First-principles data

1. Zr30Nb6C36N (space group Cm), no spin: r2SCAN ΔH_f -0.92 eV per atom